{"formula": "MnScBiFeO6", "sg": "R3, #146", "xc": "LAK", "remark": "doubtful: it includes the strain energy of another functional's geometry", "energy of mixing ΔE_mix (reference states: MnBi2FeO6 and MnSc2FeO6, both in space group R-3) [meV/atom]": 24.44}